DFT results

tantalum digermanide (TaGe2) [I4/mmm, No. 139] / r2SCAN meta-GGA / enthalpy of formation: -0.1 eV atom⁻¹
Sr2MnSnO6 [P4/mmm, No. 123] / r2SCAN+U / maximum spin moment within an atomic sphere: 2.57 μ_B